Within r²SCAN+rVV10, bis(tert-butylimido)bis(dimethylamido)molybdenum adsorbed on a full inhibitor layer of butanethiol (bound by BuSH → C4H9S* + ½ H2; 5.9 per nm²), less one molecule per cell, on bare Mo(110) surface (1.54 nm² cell) (remark: not checked against measurements; its electronic state is in doubt) is found to have an energy change on adsorption of the intact molecule (negative if bound) of -0.71 eV.

Within HSE06 + Boltzmann transport with a constant mean free path, hcp cadmium metal (r2SCAN structure) (remark: not checked against measurements) is found to have a three-axis-averaged transverse orbital Δρ/ρ(0) at Bℓ = 100 T nm (ℓ the mean free path) of 1.9 %, a three-axis-averaged transverse orbital Δρ/ρ(0) at Bℓ = 1000 T nm (ℓ the mean free path) of 35 %, a longitudinal orbital MR (three-axis average, field × mean free path = 100 T nm) of 0.49 % and a longitudinal orbital MR (three-axis average, field × mean free path = 1000 T nm) of 11 %.

BN(C(CH3)(NCH(CH3)2))(CH(CH3)2)/Cu(111) was studied in rev-vdW-DF2, where its q_Bader(ads) equals -0.02 e, its work-function difference between the surface with and without the adsorbate, one adsorbate per 1.41 nm² equals -1.35 eV and its highest-frequency harmonic mode of the adsorbate equals 3133 cm⁻¹.

Within HSE06, interstitial Zn in zinc-blende SiGe (space group F-43m) (an ordered alloy, net spin 0 μB at charge +2 and 1 μB at charge +1) (remark: such energies were too low in their lab check) is found to have a vertical optical emission energy, conduction band to defect, charge +2 before capture of 0.92 eV, an E_abs for electron photoemission to the conduction band from q = +1 (vertical) of 0.95 eV, a classical (Franck-Condon) emission energy for radiative hole capture at charge +1 of 0.14 eV and a vertical photoionisation energy for hole release from charge state +2 of 0.17 eV.

cyclo[CH2CH2CH2CH2CH2CH]* on Ni(111) was studied in rev-vdW-DF2, where its minimum adsorbate–surface C–Ni distance equals 2.00 Å and its largest C-C bond length inside the adsorbate equals 1.53 Å.

the electron-induced heterolytic cleavage AlOF2 → AlOF⁺ + F⁻ in the gas phase was studied in B2GP-PLYP-D3(BJ)//ωB97X-D3(BJ) (remark: not checked against measurements), where its thermochemical reaction threshold ΔE(0 K) equals 11.86 eV.

Within ωB97M-V//ωB97X-D3(BJ), gaseous As(OEt) (name: ethoxoarsenic) is found to have an As 4p contribution to the orbital occupied by the extra electron at the optimized anion geometry of 94 % and a root-mean-square radius of the excess electron's orbital at the optimized anion geometry of 1.9 Å.

Zn-doped zincblende Al0.67Sc0.33N (18.8% cation substitution) with charge-compensating vacancies on 6.25% of the N sites (stress-free, one quasi-random Al23Sc16Zn9N45 cell) was studied in r²SCAN+rVV10, where its V/N_cation equals 24.29 Å3.

2H-WSe2 (P63/mmc) with N on 2.08% of the Se sites (6.7×10²⁰ cm⁻³) (bulk layered crystal, periodic array of neutral dopants, at the undoped r2SCAN+rVV10 lattice, no spin-orbit coupling) was studied in r²SCAN on r²SCAN+rVV10 geometries (remark: not checked against measurements; its carriers are neither clearly free nor bound; the valence band edge is ill-defined), where its doping-induced shift of the lowest level of the split valence band edge (minority spin) equals -0.491 eV, its spectral weight of the lowest-energy component of the split valence band maximum in the minority-spin channel equals 24 %, its shift of the second-lowest minority-spin VBM-derived level upon doping equals 0.229 eV and its minority-spin spectral weight of the second-lowest level of the split valence band edge equals 71 %.

Within LAK on r²SCAN geometries, an O atom (bonded to 2 In, 1 Ga and 1 Zn; 2.71 Å from the defect) at an O vacancy holding one H (charge +1; as H on metal; the missing O was bonded to 1 In and 2 Ga; nearest metals Ga at 1.8 Å, In at 2.0 Å, Ga at 2.7 Å, Zn at 3.2 Å and In at 3.3 Å) in amorphous phase of In-Ga-Zn-O with 2:1:1 cation stoichiometry (remark: such values missed their lab check; a learned potential made the glass) is found to have a ¹⁷O quadrupolar coupling constant C_Q of -1.81 MHz.

Within a collision-limit estimate on ωB97M(2)//PBE0-D3(BJ) with Lindemann falloff, the gas-phase reaction Al(CH3)F2 → AlF2 + CH3 (remark: not checked against measurements) is found to have a log₁₀ k_ub (s⁻¹), upper bound at T = 300 °C and p(N2) = 100 Pa of -15.0.

A Ru atom (in C7H5O2Ru; bonded to 7 C, and to 2 Ru of the surface) of reacted RuCpEt(CO)2 (split into C7H5O2Ru (on Ru) and C2H5 (on Ru)) on Ru(0001) with one hcp-bound O atom per four top-layer Ru atoms (2×2 periodicity) (coverage 0.99 per nm²) was studied in r²SCAN on r²SCAN+rVV10 geometries (remark: other products may be lower), where its Bader charge on Ru in the ground state equals 0.59 e, its QTAIM charge of Ru in the presence of the core hole, including the hole's charge equals 0.24 e and its change in adsorbate Bader electron population from the ground state to the core-hole state (overestimates electron transfer) equals 1.03.

gaseous Ru(cod) (name: (1,5-cyclooctadiene)ruthenium) was studied in r²SCAN-D4//ωB97X-D3(BJ) (remark: not checked against measurements; more diffuse functions might bind the anion more), where its EA (adiabatic) equals 0.18 eV and its anion VDE equals 0.18 eV.

Mn_Mo point defect in suspended monolayer 2H-MoSe2 was studied in rev-vdW-DF2 (remark: its spin or shape changed in this method; a lower bound, as the guest's own compounds aren't counted; not checked against measurements), where its E_form (neutral, Mo-rich, α-Mn reservoir) equals 1.61 eV and its E_form (neutral, Se-rich, α-Mn reservoir) equals -0.24 eV.

polar orthorhombic (Pca21) HfO2 with Ti on 6.25% of the cation sites ((111) film at +2% biaxial strain, one quasi-random Hf30Ti2O64 cell, lowest unconstrained path found for polarization reversal in 32 formula units) was studied in HSE06 on r²SCAN+rVV10 geometries (remark: not checked against measurements), where its ferroelectric switching barrier equals 49.8 meV per formula unit.

Within rev-vdW-DF2, the reaction Ta((CH3)3CN)(N(CH3)2)2(NH2)* + H* → Ta((CH3)3CN)(N(CH3)2)(NH2)* + HN(CH3)2* on N-terminated ε-TaN(10-11) is found to have a r(Ta···N) of the scissile bond in the transition structure of 2.90 Å, a nitrogen-hydrogen distance in the activated complex (bond being formed) of 1.26 Å, a magnitude of the imaginary vibrational wavenumber at the saddle point, slab kept rigid of 916 cm⁻¹, a net adsorbate charge at the transition state from Bader analysis of -0.48 e and a ZPE correction to the forward barrier of -0.04 eV.